DFT results

DFT-HSE06 predicts that Mo at an interstitial site in wurtzite gallium mononitride [P6_3mc, no. 186] (charge +3, spin 3/2, about Cs symmetry, nucleus: Ga with 4 N at 1.94 to 1.96 Å, 3.89 Å from the atom with the most spin) (remark: the isotropic part lacks core polarization) has a gallium-69 hyperfine parameter along the principal axis of weakest coupling of 10.8 MHz, a ⁶⁹Ga principal hyperfine coupling constant (second largest in magnitude) of 11.6 MHz and a ⁶⁹Ga principal hyperfine coupling constant (largest in magnitude) of 15.7 MHz.